compound, symmetry, system, theory, remark, result
orthorhombic CoB, Pnma, temp. 300 K, DFT-r2SCAN, -, median MFP of heat-carrying phonons 45 nm; median speed of heat-carrying phonons 4.0 km/s; median τ of heat-carrying phonons 12 ps
orthorhombic Cs5GeAs3, Pnma, -, r²SCAN+rVV10, without LO-TO splitting, highest optical phonon frequency at Γ 289 cm-1
hexagonal CsC8, P6/mmm, -, DFT-r2SCAN, -, total e–ph coupling constant 0.38; percentage of the electron-phonon coupling constant λ from the three lowest branches 30 %; critical temperature for superconductivity 0.22 K; anisotropic T_c 0.35 K; Tc (McMillan) 0.55 K; T_c^AD 0.56 K
Sr10(PO4)6S, P-3, -, DFT-r2SCAN, -, formation energy from the elements -3.1 eV/atom
scheelite-type YVO4, I41/a, at 300 K, DFT-r2SCAN, -, κ_L ∥ a (within one 100 nm grain) 5.8 W m⁻¹ K⁻¹; phonon thermal conductivity in the b direction inside one 100 nm grain 5.8 W m⁻¹ K⁻¹; intragranular κ_lat along the c axis (grain size 100 nm) 4.8 W m⁻¹ K⁻¹
monoclinic LiRhS4, P21/c, -, DFT-r2SCAN, -, r.m.s. amplitude of vibration of sulfur parallel to the a axis at 298 K 0.075 Å; r.m.s. amplitude of vibration of sulfur parallel to the b axis at 298 K 0.077 Å; rms thermal displacement of S atoms parallel to c at 298 K 0.075 Å
orthorhombic ZnSnAsP, I212121, temp. 300 K, DFT-r2SCAN, -, wavenumber below which vibrational modes carry 50% of the heat current 35 cm-1; wavenumber below which vibrational modes carry 90% of the heat current 83 cm-1
Cu2(AsO4)Cl, P21/m, -, DFT-r2SCAN, -, closest As–O contact distance 1.65 Å; closest Cu–O contact distance 1.87 Å; closest Cu–Cl contact distance 2.38 Å